Relaxed structures from a DFT study of Sn on As's site in Al8SbAs7 (F-43m)

They can include metastable forms and reference structures, such as a clean host or a free molecule. Learned potentials proposed many of the starting structures, and made any amorphous part.

A periodic cell (Al64As55Sb8Sn, charge -1), relaxed in r2SCAN:
128
Lattice="-11.485 0 11.485 0 11.485 11.485 -11.485 11.485 0" pbc="T T T"
Sb -0.004 0.001 0.001
As -2.87 2.871 0.004
Sb -5.744 5.743 -0.001
As -8.614 8.614 0.006
As -2.871 0.003 2.872
As -5.738 2.87 2.871
As -8.615 5.747 2.872
As -2.87 5.738 2.871
As -11.479 8.613 2.868
As -5.747 8.616 2.87
As -8.65 11.44 2.876
As -11.482 14.355 2.872
Al -4.31 4.313 4.311
Al -7.172 7.178 4.31
Al -10.066 10.04 4.305
Al -12.911 12.918 4.309
As -8.615 2.871 5.748
As -2.871 2.87 5.738
Sb -11.485 5.743 5.744
As -5.741 5.743 5.744
Sb -0.006 5.743 5.743
As -14.354 8.614 5.749
As -8.614 8.613 5.738
As -2.877 8.618 5.745
As -11.485 11.482 5.744
Sb -5.758 11.467 5.759
As -8.652 14.352 5.788
Al -7.173 4.31 7.178
Al -9.986 7.235 7.235
Al -4.309 7.179 7.176
Al -7.228 9.982 7.246
Al -12.918 10.055 7.171
Al -10.067 12.922 7.188
Al -15.734 12.979 7.24
Al -12.981 15.737 7.241
As -8.615 0.005 8.615
As -11.479 2.868 8.614
As -14.353 5.749 8.614
As -8.614 5.737 8.614
As -2.877 5.746 8.616
As -17.226 8.613 8.614
As -11.488 8.613 8.612
As -5.735 8.613 8.613
As -0.008 8.614 8.615
As -14.353 11.477 8.612
As -8.614 11.489 8.614
As -2.877 11.482 8.609
As -17.231 14.354 8.618
As -11.479 14.36 8.613
As -5.747 14.357 8.61
As -8.615 17.222 8.615
Al -10.064 4.304 10.04
Al -7.23 7.248 9.979
Al -15.802 10.04 10.039
Al -9.985 9.991 9.992
Al -4.309 10.052 10.049
Al -7.172 12.919 10.05
Al -12.964 12.983 9.974
Al -15.735 15.731 10.006
Al -12.916 7.172 10.054
Al -18.658 12.916 10.064
Al -10.056 15.8 10.053
Al -12.92 18.659 10.054
As -8.647 2.876 11.444
As -11.484 5.743 11.483
Sb -5.759 5.761 11.465
As -14.352 8.611 11.477
As -8.613 8.613 11.49
As -2.876 8.611 11.481
As -17.218 11.45 11.451
Sb -11.482 11.482 11.483
As -5.742 11.483 11.484
As -14.32 14.346 11.456
As -8.615 14.355 11.48
As -11.485 17.228 11.485
Al -12.911 4.31 12.918
Al -10.066 7.188 12.922
Al -18.657 10.064 12.915
Al -7.172 10.05 12.918
Al -15.743 12.866 12.861
Al -4.31 12.917 12.915
Al -18.794 15.779 12.937
Al -12.926 15.798 12.915
Al -10.055 18.661 12.914
Al -15.733 7.24 12.978
Al -12.964 9.975 12.984
Al -21.463 12.977 12.977
Al -9.996 12.98 12.98
Al -7.238 15.735 12.978
Al -15.735 18.706 12.981
Al -12.98 21.472 12.976
As -14.322 11.457 14.344
As -8.65 5.785 14.353
As -11.479 8.612 14.36
As -5.747 8.608 14.357
As -8.616 11.479 14.356
Sn -17.216 14.351 14.356
As -11.495 14.355 14.356
As -14.322 17.253 14.366
Al -12.981 7.242 15.736
Al -15.735 10.007 15.728
Al -7.239 12.979 15.734
Al -21.466 15.737 15.737
Al -9.996 15.733 15.733
Al -12.965 18.737 15.727
Al -15.735 21.473 15.733
Al -10.057 10.054 15.799
Al -18.8 12.937 15.778
Al -12.929 12.917 15.796
Al -15.749 15.85 15.845
Al -18.66 18.651 15.799
As -8.616 8.614 17.224
As -11.488 11.485 17.228
Sb -5.744 11.483 17.229
As -14.326 14.367 17.251
As -17.22 17.261 17.262
Al -12.921 10.055 18.659
Al -10.057 12.914 18.66
Al -15.735 12.984 18.705
Al -12.966 15.726 18.736
Al -18.659 15.799 18.651
Al -21.479 18.722 18.722
Al -15.802 18.673 18.672
Al -18.726 21.475 18.724
Al -12.98 12.977 21.47
Al -15.734 15.734 21.472
Al -18.726 18.725 21.474
Al -21.478 21.477 21.477

A periodic cell (Al64As55Sb8Sn, charge +1), relaxed in r2SCAN:
128
Lattice="-11.485 0 11.485 0 11.485 11.485 -11.485 11.485 0" pbc="T T T"
As -8.688 11.444 2.803
As -5.739 2.87 2.871
As -0.038 2.876 2.869
As -8.607 5.749 2.867
As -2.882 5.742 2.869
As -11.473 8.618 2.853
Al -4.316 4.309 4.308
Al -7.162 7.17 4.295
Al -10.081 10.042 4.307
Al -12.934 12.913 4.315
As -2.883 2.868 5.74
As -5.747 5.739 5.74
As -8.586 8.637 5.712
Sb -17.229 11.48 5.748
As -11.483 11.491 5.738
As -8.606 2.865 5.751
Sb -11.431 5.756 5.755
Sb -0.074 5.779 5.777
As -14.338 8.617 5.758
As -2.912 8.64 5.752
As -8.69 14.424 5.784
Al -7.163 4.296 7.172
Al -4.323 7.169 7.175
Al -9.94 7.256 7.25
Al -7.221 10.041 7.184
Al -12.899 10.052 7.175
Al -10.08 12.921 7.186
Al -15.725 12.963 7.241
Al -13.016 15.727 7.26
As -11.467 2.854 8.624
As -8.588 5.721 8.63
As -2.907 5.745 8.643
As -14.338 5.756 8.615
As -17.224 8.613 8.615
As -11.462 8.613 8.611
As -5.746 8.616 8.612
As -0.029 8.613 8.614
As -14.337 11.469 8.611
As -8.586 11.511 8.589
As -2.913 11.477 8.585
As -17.231 14.338 8.617
As -11.473 14.372 8.609
As -8.623 17.229 8.615
Al -10.072 4.31 10.044
Al -7.22 7.185 10.041
Al -15.78 10.025 10.025
Al -9.941 9.976 9.97
Al -18.647 12.887 10.042
Al -12.924 12.951 9.96
Al -15.725 15.677 10.012
Al -12.902 7.177 10.051
Al -4.323 10.053 10.059
Al -7.164 12.931 10.055
Al -10.049 15.799 10.057
Al -12.927 18.65 10.061
As -8.682 2.808 11.442
As -17.211 11.433 11.438
Sb -0.072 11.45 11.448
Sb -17.23 5.749 11.481
As -11.482 5.742 11.486
As -14.337 8.613 11.471
As -8.588 8.596 11.503
As -2.908 8.583 11.482
Sb -11.433 11.467 11.469
As -5.748 11.487 11.487
As -14.273 14.328 11.452
As -8.608 14.36 11.479
As -2.882 14.359 11.485
As -11.485 17.226 11.485
As -8.623 20.096 11.482
Sb -17.219 17.075 11.634
Al -15.656 12.775 12.792
Al -12.935 4.32 12.908
Al -10.071 7.185 12.917
Al -18.648 10.039 12.888
Al -7.163 10.053 12.93
Al -4.316 12.918 12.917
Al -21.576 12.954 12.946
Al -12.89 15.784 12.924
Al -10.049 18.653 12.911
Al -15.725 7.241 12.963
Al -12.918 9.956 12.956
Al -9.973 12.977 12.979
Al -18.997 15.682 13.035
Al -7.231 15.734 12.978
Al -15.728 18.7 13.034
Al -13.017 21.454 12.985
As -17.232 8.616 14.34
As -14.268 11.443 14.334
As -8.685 5.788 14.419
As -11.466 8.603 14.371
As -8.607 11.476 14.36
As -2.883 11.488 14.359
Sn -17.02 14.354 14.352
As -11.47 14.351 14.359
As -14.273 17.258 14.381
As -17.231 20.095 14.373
Al -13.017 7.263 15.729
Al -15.724 10.004 15.68
Al -19.014 13.004 15.71
Al -7.231 12.976 15.735
Al -9.971 15.73 15.732
Al -15.726 21.472 15.749
Al -10.044 10.053 15.8
Al -12.887 12.915 15.794
Al -21.575 15.768 15.76
Al -18.648 18.67 15.824
Al -12.925 18.752 15.761
Al -15.66 15.922 15.936
Sb -17.209 11.635 17.074
As -8.621 8.612 17.234
As -11.477 11.478 17.233
As -14.268 14.377 17.265
As -17.212 17.275 17.28
Al -12.928 10.059 18.653
Al -10.045 12.91 18.658
Al -15.727 13.033 18.705
Al -18.649 15.823 18.672
Al -21.491 18.725 18.728
Al -15.781 18.688 18.688
Al -18.722 21.471 18.726
Al -12.919 15.758 18.755
As -8.621 11.478 20.1
As -17.231 14.373 20.097
Al -13.018 12.983 21.451
Al -15.727 15.75 21.473
Al -18.725 18.725 21.472
Al -21.49 21.468 21.47

A periodic cell (Al64As55Sb8Sn, atomic moments summing to 0.5 μB), relaxed in r2SCAN:
128
Lattice="-11.485 0 11.485 0 11.485 11.485 -11.485 11.485 0" pbc="T T T"
As -8.664 11.446 2.835
As -2.876 0.003 2.874
As -5.737 2.872 2.871
As -0.023 2.873 2.871
As -8.613 5.749 2.866
As -2.878 5.742 2.869
As -11.474 8.621 2.861
As -5.75 8.609 2.865
Al -4.312 4.312 4.312
Al -7.175 7.173 4.307
Al -10.068 10.042 4.306
Al -12.923 12.912 4.316
As -8.612 2.868 5.748
As -2.876 2.87 5.741
As -5.744 5.743 5.742
As -8.603 8.626 5.732
As -2.893 8.631 5.748
Sb -17.228 11.483 5.747
As -11.48 11.486 5.742
Sb -11.464 5.757 5.754
Sb -0.038 5.76 5.761
As -14.346 8.614 5.755
As -8.665 14.393 5.782
Al -7.172 4.307 7.173
Al -9.965 7.245 7.245
Al -4.314 7.174 7.174
Al -7.221 10.011 7.216
Al -12.909 10.055 7.172
Al -10.068 12.922 7.185
Al -15.727 12.97 7.241
Al -13 15.733 7.252
As -8.616 0.001 8.615
As -11.476 2.86 8.617
As -5.747 2.865 8.61
As -8.602 5.732 8.624
As -2.893 5.748 8.631
As -14.346 5.757 8.615
As -17.224 8.614 8.614
As -11.479 8.616 8.611
As -5.739 8.615 8.613
As -0.018 8.613 8.615
As -14.346 11.471 8.614
As -8.603 11.495 8.601
As -2.894 11.481 8.595
As -11.474 14.366 8.608
As -5.751 14.364 8.619
As -8.618 17.228 8.613
Al -10.07 4.308 10.04
Al -7.221 7.217 10.01
Al -15.794 10.034 10.035
Al -9.966 9.983 9.983
Al -18.65 12.904 10.048
Al -12.948 12.973 9.965
Al -15.733 15.705 10.005
Al -12.906 7.174 10.053
Al -4.314 10.054 10.053
Al -7.175 12.92 10.054
Al -10.053 15.802 10.052
Al -12.922 18.654 10.058
As -8.667 2.839 11.442
As -17.219 11.446 11.447
Sb -17.23 5.748 11.48
As -11.481 5.742 11.486
As -14.345 8.612 11.471
As -8.602 8.604 11.495
As -2.893 8.597 11.48
Sb -11.467 11.475 11.471
As -5.744 11.486 11.485
Sb -0.038 11.469 11.468
As -14.3 14.343 11.453
As -8.614 14.362 11.478
As -2.878 14.359 11.487
Sb -17.234 17.169 11.543
As -11.485 17.226 11.487
As -8.618 20.099 11.485
Al -15.698 12.822 12.825
Al -12.925 4.317 12.912
Al -10.069 7.189 12.921
Al -18.651 10.046 12.902
Al -7.172 10.055 12.92
Al -4.312 12.916 12.917
Al -12.908 15.791 12.921
Al -10.053 18.66 12.911
Al -15.729 7.241 12.968
Al -12.947 9.967 12.97
Al -21.523 12.967 12.964
Al -9.985 12.975 12.973
Al -18.905 15.74 12.974
Al -7.234 15.736 12.977
Al -15.735 18.708 13.006
Al -13 21.462 12.979
As -14.301 11.453 14.343
As -8.668 5.787 14.389
As -11.476 8.611 14.366
As -5.748 8.617 14.363
As -8.613 11.479 14.36
Sn -17.121 14.357 14.353
As -11.474 14.357 14.354
As -14.301 17.26 14.369
Al -13 7.251 15.734
Al -15.734 10.002 15.704
Al -18.904 12.968 15.746
Al -7.233 12.978 15.735
Al -9.985 15.738 15.736
Al -21.522 15.75 15.747
Al -12.947 18.747 15.741
Al -15.728 21.472 15.743
Al -10.051 10.055 15.802
Al -12.906 12.922 15.789
Al -18.651 18.666 15.809
Al -15.699 15.888 15.89
As -8.617 8.614 17.228
Sb -17.229 11.541 17.17
As -11.487 11.486 17.227
As -14.301 14.368 17.259
As -17.219 17.266 17.265
Al -12.922 10.057 18.656
Al -10.051 12.911 18.657
Al -15.736 13.008 18.71
Al -12.947 15.744 18.745
Al -18.651 15.811 18.665
Al -21.484 18.726 18.724
Al -15.795 18.678 18.677
Al -18.724 21.474 18.725
Al -13.001 12.98 21.462
Al -15.729 15.745 21.471
Al -18.725 18.726 21.472
Al -21.484 21.474 21.472

A periodic cell (Al32As27Sb4Sn, charge +2, net moment 1 μB), relaxed in HSE06:
64
Lattice="0 11.485 0 -11.485 0 0 0 0 11.485" pbc="T T T"
As -11.458 5.737 0.002
As -8.579 8.583 0.03
Sb -5.716 5.606 0.134
Al -4.074 1.304 1.24
Al -7.568 4.343 1.397
Al -1.383 4.305 1.434
Al -10.061 7.179 1.433
Al -7.156 10.037 1.447
Al -10.064 1.429 1.505
Al -4.242 7.233 1.524
Al -1.472 9.928 1.465
As -8.686 11.401 2.849
As -0.005 2.858 2.882
As -2.77 5.796 2.854
As -11.463 8.609 2.886
As -5.743 8.606 2.877
As -2.809 11.453 2.872
Sn -5.578 2.78 2.955
As -8.682 5.764 2.979
Al -7.518 1.503 4.242
Al -4.253 10.001 4.226
Al -1.399 1.416 4.322
Al -10.065 4.236 4.311
Al -7.149 7.191 4.336
Al -1.465 7.288 4.284
Al -10.071 10.018 4.344
Al -4.076 4.5 4.44
Sb -5.737 0.106 5.632
As -8.688 2.893 5.826
As -2.811 2.865 5.77
As -5.736 5.75 5.768
Sb -0.013 5.779 5.797
As -8.594 8.613 5.75
As -2.895 8.638 5.758
As -11.483 11.467 5.758
Al -10.071 1.395 7.207
Al -4.253 1.512 7.225
Al -7.158 4.293 7.19
Al -4.296 7.192 7.205
Al -7.209 10.026 7.198
Al -1.427 10.042 7.183
Al -1.473 4.275 7.295
Al -9.949 7.24 7.273
As -11.464 2.853 8.615
As -5.742 2.862 8.618
As -8.58 5.711 8.643
As -2.887 5.753 8.646
As -11.481 8.602 8.622
As -5.759 8.604 8.621
As -8.593 11.473 8.611
As -2.894 11.466 8.587
Al -1.463 1.455 9.938
Al -7.149 1.404 10.033
Al -4.242 4.216 9.992
Al -10.061 4.306 10.045
Al -7.211 7.185 10.041
Al -9.949 9.952 9.984
Al -4.295 10.02 10.034
Al -1.415 7.163 10.061
As -2.767 2.885 11.425
Sb -0.012 11.426 11.446
As -8.682 2.76 11.461
As -2.885 8.578 11.471
As -5.735 11.458 11.473

A periodic cell (Al32As27Sb4Sn, charge +1), relaxed in HSE06 with forces of up to 0.10 eV/Å left:
64
Lattice="0 11.485 0 -11.485 0 0 0 0 11.485" pbc="T T T"
As -11.461 5.729 0.013
As -8.583 8.58 0.03
Sb -5.723 5.603 0.139
Al -4.173 1.319 1.263
Al -1.409 4.302 1.44
Al -10.055 7.169 1.44
Al -7.153 10.042 1.433
Al -10.067 1.431 1.502
Al -7.542 4.291 1.453
Al -4.228 7.228 1.531
Al -1.474 9.931 1.472
As -8.68 11.408 2.847
As -2.807 11.457 2.847
Sn -5.515 2.797 2.944
As -0.011 2.859 2.883
As -2.779 5.791 2.879
As -11.457 8.608 2.883
As -5.741 8.609 2.877
As -8.671 5.763 2.981
Al -7.499 1.544 4.197
Al -4.234 10.009 4.213
Al -1.426 1.423 4.319
Al -10.067 4.24 4.311
Al -7.143 7.191 4.349
Al -1.469 7.287 4.276
Al -10.071 10.028 4.337
Al -4.173 4.481 4.421
Sb -5.731 0.125 5.616
As -8.597 8.623 5.747
As -8.679 2.895 5.818
As -2.808 2.895 5.768
As -5.725 5.789 5.803
Sb -0.01 5.786 5.8
As -2.888 8.643 5.76
As -0.002 11.476 5.751
Al -10.071 1.406 7.198
Al -4.234 1.529 7.218
Al -7.153 4.309 7.185
Al -4.3 7.202 7.212
Al -7.203 10.032 7.194
Al -1.425 10.047 7.179
Al -1.474 4.27 7.295
Al -9.946 7.246 7.275
As -11.457 2.858 8.619
As -5.741 2.865 8.617
As -8.583 5.711 8.647
As -11.478 8.604 8.622
As -5.747 8.609 8.618
As -8.596 11.48 8.603
As -2.888 11.467 8.584
As -2.879 5.759 8.65
Al -1.47 1.466 9.941
Al -7.144 1.393 10.035
Al -4.228 4.21 9.998
Al -7.209 7.192 10.035
Al -9.946 9.952 9.98
Al -4.299 10.015 10.025
Al -10.055 4.301 10.058
Al -1.409 7.16 10.066
As -2.78 2.862 11.437
As -5.725 11.424 11.437
Sb -0.01 11.427 11.441
As -8.67 2.761 11.465
As -2.879 8.576 11.467

A periodic cell (Al32As27Sb4Sn, net moment 1 μB), relaxed in HSE06:
64
Lattice="0 11.485 0 -11.485 0 0 0 0 11.485" pbc="T T T"
As -11.47 5.736 0
Sb -5.732 5.694 0.043
As -8.601 8.595 0.007
Al -4.216 1.348 1.304
Al -7.414 4.296 1.444
Al -1.424 4.306 1.428
Al -10.057 7.176 1.431
Al -7.165 10.045 1.423
Al -10.027 1.461 1.492
Al -4.236 7.233 1.507
Al -1.48 9.952 1.481
As -8.666 11.424 2.849
As -2.829 11.461 2.849
Sn -5.627 2.832 2.901
As -0.01 2.866 2.87
As -8.654 5.771 2.921
As -2.807 5.783 2.871
As -11.464 8.611 2.871
As -5.743 8.613 2.868
Al -4.246 10.005 4.23
Al -1.434 1.428 4.308
Al -7.412 1.479 4.253
Al -10.027 4.243 4.275
Al -7.16 7.187 4.327
Al -1.475 7.272 4.255
Al -10.067 10.035 4.316
Al -4.218 4.435 4.382
Sb -5.756 0.042 5.692
As -8.608 8.62 5.74
As -2.879 8.63 5.748
As -0.001 11.482 5.739
As -8.665 2.885 5.795
As -2.832 2.887 5.757
As -5.733 5.785 5.782
Sb -0.011 5.763 5.763
Al -10.067 1.419 7.185
Al -4.246 1.506 7.214
Al -7.165 4.311 7.174
Al -9.972 7.238 7.248
Al -4.307 7.195 7.194
Al -7.216 10 7.222
Al -1.43 10.052 7.168
Al -1.481 4.254 7.268
As -11.464 2.864 8.61
As -5.743 2.868 8.607
As -8.601 5.727 8.624
As -2.875 5.754 8.625
As -5.741 8.607 8.614
As -0.002 8.61 8.611
As -8.608 11.482 8.601
As -2.879 11.473 8.589
Al -1.476 1.48 9.948
Al -7.158 1.409 10.035
Al -4.237 4.227 9.989
Al -10.057 4.304 10.044
Al -7.219 7.216 10.003
Al -9.972 9.973 9.982
Al -4.306 10.027 10.024
Al -1.421 7.165 10.055
As -2.809 2.863 11.438
As -5.732 11.436 11.435
As -8.652 2.815 11.452
As -2.874 8.596 11.464
Sb -0.01 11.457 11.457

A periodic cell (Al32As27Sb4Sn, charge -1), relaxed in HSE06:
64
Lattice="0 11.485 0 -11.485 0 0 0 0 11.485" pbc="T T T"
As -8.611 8.613 0
Al -4.257 1.374 1.38
Al -1.436 4.307 1.432
Al -10.065 7.187 1.431
Al -7.168 10.055 1.426
Al -9.983 1.491 1.488
Al -7.314 4.289 1.45
Al -4.248 7.221 1.497
Al -1.48 9.966 1.493
As -11.482 2.872 2.867
Sn -5.721 2.877 2.861
As -8.646 5.788 2.866
As -2.836 5.765 2.88
As -11.471 8.615 2.869
As -5.742 8.615 2.868
As -8.64 11.446 2.868
As -2.83 11.459 2.86
Al -9.983 4.251 4.249
Al -1.48 7.256 4.242
Al -4.243 9.999 4.244
Al -1.429 1.431 4.308
Al -7.301 1.456 4.283
Al -7.168 7.172 4.309
Al -10.059 10.042 4.302
Al -4.258 4.358 4.364
As -11.477 -0.001 5.739
Sb -0.001 5.747 5.744
As -8.609 8.617 5.733
As -2.868 8.617 5.749
As -8.64 2.871 5.778
As -2.831 2.879 5.765
As -5.729 5.777 5.771
Sb -5.751 11.47 5.753
Al -10.059 1.436 7.181
Al -4.244 1.495 7.225
Al -7.167 4.313 7.168
Al -9.983 7.238 7.234
Al -4.311 7.187 7.189
Al -7.226 9.982 7.242
Al -1.428 10.055 7.168
Al -1.48 4.245 7.257
As -8.609 0.007 8.607
As -11.471 2.869 8.609
As -5.743 2.871 8.61
As -8.611 5.737 8.611
As -2.872 5.747 8.619
As -5.733 8.615 8.609
As -0.004 8.613 8.612
As -2.867 11.475 8.606
Al -1.48 1.497 9.969
Al -4.249 4.242 10.003
Al -10.066 4.308 10.037
Al -7.228 7.247 9.976
Al -9.983 9.991 9.986
Al -4.311 10.035 10.036
Al -7.168 1.429 10.052
Al -1.433 7.168 10.055
As -8.646 2.873 11.435
As -5.729 11.451 11.447
As -2.836 2.86 11.459
As -11.483 5.742 11.483
Sb -5.757 5.758 11.467
As -2.872 8.605 11.476
Sb -0.001 11.479 11.478

A periodic cell (Al32As27Sb4Sn, charge +3), relaxed in HSE06:
64
Lattice="0 11.485 0 -11.485 0 0 0 0 11.485" pbc="T T T"
As -8.584 8.59 0.03
Sb -5.719 5.611 0.134
Al -4.051 1.308 1.218
Al -1.38 4.318 1.427
Al -7.586 4.364 1.381
Al -10.071 7.191 1.428
Al -7.159 10.045 1.449
Al -10.054 1.443 1.506
Al -4.249 7.246 1.526
Al -1.48 9.931 1.46
As -2.777 5.801 2.847
As -8.69 11.409 2.843
Sn -5.586 2.795 2.943
As -0.015 2.867 2.878
As -11.472 8.623 2.884
As -5.75 8.615 2.876
As -2.824 11.472 2.874
As -8.695 5.78 2.979
Al -7.517 1.518 4.241
Al -4.262 10.011 4.223
Al -1.393 1.421 4.322
Al -10.056 4.242 4.306
Al -7.154 7.204 4.33
Al -1.47 7.308 4.282
Al -10.076 10.028 4.343
Al -4.053 4.525 4.453
Sb -5.747 0.115 5.631
As -8.6 8.623 5.747
As -8.696 2.905 5.829
As -2.824 2.864 5.76
As -5.752 5.75 5.756
Sb -0.032 5.79 5.798
As -2.908 8.65 5.754
As -0.001 11.473 5.756
Al -10.078 1.401 7.204
Al -4.262 1.519 7.227
Al -7.16 4.297 7.19
Al -4.297 7.201 7.2
Al -7.214 10.036 7.196
Al -1.432 10.055 7.176
Al -1.483 4.288 7.301
Al -9.934 7.256 7.277
As -11.472 2.862 8.605
As -5.75 2.871 8.617
As -8.587 5.717 8.64
As -2.901 5.765 8.644
As -5.774 8.611 8.62
As -0.017 8.611 8.62
As -8.6 11.484 8.607
As -2.905 11.473 8.584
Al -1.465 1.464 9.926
Al -7.154 1.416 10.027
Al -4.248 4.222 9.985
Al -10.073 4.321 10.039
Al -7.211 7.19 10.043
Al -9.931 9.954 9.977
Al -4.297 10.031 10.034
Al -1.423 7.168 10.063
As -8.697 2.767 11.447
As -2.769 2.901 11.42
Sb -0.027 11.43 11.44
As -11.465 5.75 11.483
As -2.9 8.586 11.467
As -5.75 11.477 11.481

A periodic cell (Al32As27Sb4Sn, charge +1, net moment 2 μB), relaxed in HSE06:
64
Lattice="0 11.485 0 -11.485 0 0 0 0 11.485" pbc="T T T"
Sb -5.727 5.712 0.026
As -8.595 8.608 0.006
Al -4.112 1.348 1.288
Al -1.391 4.317 1.421
Al -7.434 4.351 1.387
Al -10.061 7.193 1.422
Al -7.169 10.049 1.439
Al -10.026 1.464 1.494
Al -4.249 7.244 1.497
Al -1.476 9.96 1.473
As -2.798 5.791 2.841
Sn -5.719 2.83 2.904
As -0.002 2.869 2.87
As -8.663 5.777 2.917
As -11.472 8.615 2.872
As -5.744 8.615 2.868
As -8.676 11.421 2.854
As -2.826 11.464 2.877
Al -4.263 10.003 4.24
Al -7.439 1.438 4.306
Al -1.402 1.424 4.314
Al -10.027 4.245 4.274
Al -7.163 7.189 4.314
Al -1.473 7.275 4.261
Al -10.07 10.025 4.325
Al -4.112 4.45 4.396
Sb -5.757 0.029 5.711
As -5.74 5.745 5.743
As -8.604 8.612 5.742
As -2.884 8.631 5.743
As -11.48 11.474 5.75
As -8.679 2.887 5.805
As -2.827 2.859 5.76
Sb -0.011 5.763 5.758
Al -10.071 1.413 7.199
Al -4.263 1.498 7.223
Al -7.17 4.3 7.177
Al -9.976 7.237 7.245
Al -4.3 7.188 7.183
Al -7.224 9.998 7.225
Al -1.432 10.05 7.174
Al -1.476 4.266 7.263
As -11.472 2.867 8.608
As -5.744 2.871 8.609
As -8.596 5.733 8.616
As -2.877 5.755 8.619
As -5.745 8.611 8.613
As 0 8.613 8.611
As -8.604 11.482 8.611
As -2.883 11.479 8.593
Al -1.471 1.478 9.948
Al -7.163 1.424 10.035
Al -4.249 4.241 9.98
Al -10.061 4.317 10.031
Al -7.222 7.223 10.001
Al -1.425 7.175 10.048
Al -9.976 9.979 9.987
Al -4.3 10.041 10.036
As -8.663 2.821 11.447
As -2.796 2.898 11.43
As -11.466 5.752 11.472
As -2.877 8.604 11.469
As -5.739 11.482 11.478
Sb -0.01 11.465 11.461

A periodic cell (Al32As27Sb4Sn, charge +2, net moment 1 μB), relaxed in DD-RSH-CAM:
64
Lattice="0 11.485 0 -11.485 0 0 0 0 11.485" pbc="T T T"
As -11.458 5.737 0.003
As -8.578 8.582 0.031
Sb -5.718 5.604 0.136
Al -4.078 1.303 1.238
Al -7.565 4.337 1.404
Al -1.384 4.305 1.434
Al -10.06 7.178 1.434
Al -7.156 10.038 1.447
Al -10.063 1.429 1.506
Al -4.242 7.233 1.523
Al -1.472 9.927 1.466
As -8.686 11.399 2.849
Sn -5.575 2.785 2.949
As -0.005 2.858 2.882
As -2.77 5.796 2.855
As -11.462 8.609 2.886
As -5.743 8.606 2.877
As -2.809 11.454 2.871
As -8.682 5.765 2.981
Al -7.516 1.507 4.237
Al -4.253 10.002 4.224
Al -1.4 1.416 4.322
Al -10.064 4.235 4.311
Al -7.149 7.191 4.337
Al -1.466 7.29 4.283
Al -10.072 10.018 4.345
Al -4.079 4.502 4.441
Sb -5.738 0.108 5.631
As -8.688 2.892 5.827
As -2.811 2.866 5.769
As -5.737 5.752 5.77
Sb -0.015 5.78 5.798
As -8.593 8.614 5.75
As -2.896 8.639 5.758
As -11.483 11.467 5.758
Al -10.072 1.394 7.207
Al -4.253 1.513 7.224
Al -7.157 4.293 7.189
Al -4.297 7.192 7.206
Al -7.207 10.026 7.197
Al -1.427 10.042 7.183
Al -1.473 4.275 7.297
Al -9.947 7.241 7.274
As -11.463 2.853 8.614
As -5.742 2.862 8.619
As -8.579 5.71 8.643
As -2.887 5.754 8.646
As -11.481 8.602 8.622
As -5.76 8.604 8.621
As -8.592 11.473 8.61
As -2.895 11.466 8.586
Al -1.463 1.456 9.936
Al -7.149 1.403 10.034
Al -4.242 4.216 9.992
Al -10.06 4.306 10.046
Al -7.209 7.185 10.041
Al -9.946 9.951 9.983
Al -4.296 10.019 10.034
Al -1.414 7.162 10.062
As -2.767 2.885 11.425
Sb -0.013 11.425 11.446
As -8.682 2.758 11.46
As -2.886 8.577 11.47
As -5.736 11.456 11.471

A periodic cell (Al32As27Sb4Sn, charge +1), relaxed in DD-RSH-CAM:
64
Lattice="0 11.485 0 -11.485 0 0 0 0 11.485" pbc="T T T"
As -11.46 5.729 0.013
As -8.583 8.58 0.031
Sb -5.724 5.602 0.14
Al -4.171 1.316 1.259
Al -1.409 4.302 1.44
Al -10.054 7.169 1.441
Al -7.152 10.042 1.433
Al -10.066 1.431 1.502
Al -7.541 4.289 1.454
Al -4.229 7.228 1.53
Al -1.474 9.93 1.472
As -8.68 11.406 2.847
As -2.806 11.457 2.847
Sn -5.516 2.799 2.942
As -0.011 2.859 2.883
As -2.778 5.792 2.879
As -11.456 8.608 2.883
As -5.741 8.609 2.877
As -8.671 5.763 2.982
Al -7.502 1.544 4.196
Al -4.235 10.009 4.212
Al -1.426 1.423 4.318
Al -10.066 4.24 4.311
Al -7.143 7.191 4.349
Al -1.469 7.288 4.275
Al -10.071 10.027 4.338
Al -4.172 4.485 4.424
Sb -5.732 0.126 5.616
As -8.596 8.624 5.747
As -8.68 2.895 5.82
As -2.808 2.896 5.768
As -5.726 5.79 5.804
Sb -0.01 5.787 5.8
As -2.889 8.643 5.76
As -0.003 11.477 5.751
Al -10.071 1.405 7.199
Al -4.235 1.529 7.217
Al -7.153 4.308 7.185
Al -4.3 7.202 7.213
Al -7.202 10.032 7.194
Al -1.425 10.047 7.179
Al -1.474 4.27 7.296
Al -9.945 7.246 7.275
As -11.456 2.858 8.619
As -5.741 2.865 8.617
As -8.582 5.711 8.647
As -11.478 8.604 8.622
As -5.747 8.609 8.618
As -8.596 11.479 8.602
As -2.889 11.467 8.583
As -2.879 5.759 8.65
Al -1.47 1.466 9.94
Al -7.144 1.393 10.036
Al -4.229 4.211 9.999
Al -7.208 7.192 10.035
Al -9.945 9.952 9.98
Al -4.3 10.014 10.025
Al -10.054 4.301 10.058
Al -1.409 7.16 10.066
As -2.779 2.863 11.436
As -5.726 11.423 11.436
Sb -0.011 11.426 11.44
As -8.67 2.76 11.465
As -2.879 8.576 11.467
